DFT results

In₆Ga₂Se₆TeS, two-dimensional crystal | MACE-MPA-0 (machine-learned potential) | alloy formation energy referenced to the corresponding In₃GaSe₃S and In₃GaSe₃Te sheets: -0.719 meV/atom